{"formula": "Li₇Cu₆O₁₂", "sg": "P1̄", "xc": "DFT (r2SCAN)", "density of states at the Fermi energy [per eV per atom]": 0.17}
{"formula": "RbTlF₂", "sg": "Pmc2₁", "xc": "r2SCAN shifted to the HSE06 gap", "long-wavelength index of refraction": 1.75, "clamped-ion dielectric permittivity ε(∞)": 3.06, "index of refraction at 589 nm": 1.80, "long-wavelength birefringence": 0.027, "birefringence (λ = 589 nm)": 0.040, "Abbe value": 22}
{"formula": "HfTiCoIn", "sg": "P4mm", "xc": "DFT (r2SCAN)", "atomic volume [A^3/atom]": 17}
{"formula": "FeGa2S4", "sg": "P-3m1", "xc": "r2SCAN+rVV10", "effective mass of electrons [m0]": 8.10}
{"formula": "SrReF₆", "sg": "Fm3̄m", "xc": "DFT (r2SCAN)", "atomic volume [A^3/atom]": 21}
{"formula": "Ag3SnTe4", "sg": "Pmn21", "xc": "r2SCAN+rVV10", "ΔEf [eV/atom]": -0.1}
{"formula": "Rb₃LiPu₂S₆", "sg": "C2/m", "xc": "r2SCAN+rVV10", "total magnetic moment per atom [μB per atom]": 0.7}
{"formula": "AgScP2S6", "sg": "P-31c", "xc": "r2SCAN+rVV10", "incompressibility [GPa]": 31}
{"formula": "MgBr₂·2H₂O", "sg": "C2/m", "xc": "r2SCAN+rVV10", "energy separation between the two highest valence bands [eV]": 0.08}
{"formula": "Sr₂AlSbSe₅", "sg": "Cmc2₁", "xc": "r2SCAN+rVV10", "Bader volume averaged over Sr sites [Å^3]": 19.3, "Bader volume averaged over Al sites [Å^3]": 6.3, "Bader volume averaged over Sb sites [Å^3]": 22.6, "Bader volume averaged over Se sites [Å^3]": 34.8}
{"formula": "BaSr3Ni2", "sg": "C2/m", "xc": "r2SCAN+rVV10", "per-atom electron population of the occupied Ba(5p) states": 6.0, "centroid of the occupied Ba 5p PDOS (EF = 0) [eV]": -14.20, "per-atom electron population of the occupied Ni(3d) states": 9.1, "centroid of the occupied Ni 3d PDOS (EF = 0) [eV]": -1.69}
{"formula": "USiO₄", "sg": "I4₁/amd", "xc": "r2SCAN+U", "largest sphere-integrated spin magnetic moment [μ_B]": 1.69}